MoSSe in P3m1; GFN1-xTB (tight binding) (remark: doubtful: it relaxed to a cell whose proportions differ from the given one's by over 8%); energy measured from that of the P-6m2 ordering with an unlike-pair fraction of 35% 11.78 meV atom⁻¹
NbSeTe in P3m1; PET-OMAD-S (machine-learned potential) (remark: doubtful: it includes the strain energy of another functional's geometry); energy measured from that of the P-6m2 ordering with an unlike-pair fraction of 35% 0.125 meV atom⁻¹